## gas-phase reaction Ti(OMe)3(SMe) → Ti(OMe)3 + SMe
PBE0-D3(BJ) results
Ti-S distance to the leaving ligand in the reactant: 2.310 Å
total Wiberg-Mayer bond order to the leaving ligand: 0.95
relaxed force constant of the bond that breaks: 187 N/m
Bader charge on the leaving ligand in the reactant: -0.53 e
electronic dissociation energy to unrelaxed fragments: 326 kJ/mol

## the gas-phase reaction TiCl3(SH) → TiCl3 + SH
PBE0-D3(BJ) results
Ti-S distance to the leaving ligand in the reactant: 2.254 Å
total Wiberg-Mayer bond order to the leaving ligand: 1.16
relaxed force constant of the bond that breaks: 220 N/m
Bader charge on the leaving ligand in the reactant: -0.40 e
electronic dissociation energy to unrelaxed fragments: 298 kJ/mol